DFT results

PBEsol gives CoIr$_4$Zn [P4/mmm] (remark: without LO-TO splitting) a highest Γ-point phonon frequency of 251 cm-1.
SevenNet-l3i5 (machine-learned potential) gives Co4ZnSi3 [R3] (remark: without LO-TO splitting) a highest Γ-point phonon frequency of 404 cm-1.